Calculated properties

rutile MgF2 [P42/mnm], holes; r2SCAN with spin–orbit coupling; Seebeck coefficient at 600 K (doping 1e+18 per cm³) 738 μV/K; Seebeck coefficient at 600 K (doping 1e+19 per cm³) 540 μV/K; Seebeck coefficient at 600 K (doping 1e+20 per cm³) 344 μV/K; Seebeck coefficient at 600 K (doping 1e+21 per cm³) 167 μV/K
YScO3 [#62], holes; r2SCAN with spin–orbit coupling; Seebeck coefficient at 600 K (doping 1e+18 per cm³) 705 μV/K; Seebeck coefficient at 600 K (doping 1e+19 per cm³) 507 μV/K; Seebeck coefficient at 600 K (doping 1e+20 per cm³) 314 μV/K; Seebeck coefficient at 600 K (doping 1e+21 per cm³) 154 μV/K
Y2(CN2)3 [#12], holes; r2SCAN with spin–orbit coupling; Seebeck coefficient at 600 K (doping 1e+18 per cm³) 713 μV/K; Seebeck coefficient at 600 K (doping 1e+19 per cm³) 514 μV/K; Seebeck coefficient at 600 K (doping 1e+20 per cm³) 318 μV/K; Seebeck coefficient at 600 K (doping 1e+21 per cm³) 136 μV/K
ScRhF6 [R-3], holes; HSE06 with spin–orbit coupling (remark: The holes are so heavy that they may hop rather than move in bands, which the calculation assumes); Seebeck coefficient at 600 K (doping 1e+18 per cm³) 875 μV/K; Seebeck coefficient at 600 K (doping 1e+19 per cm³) 677 μV/K; Seebeck coefficient at 600 K (doping 1e+20 per cm³) 478 μV/K; Seebeck coefficient at 600 K (doping 1e+21 per cm³) 279 μV/K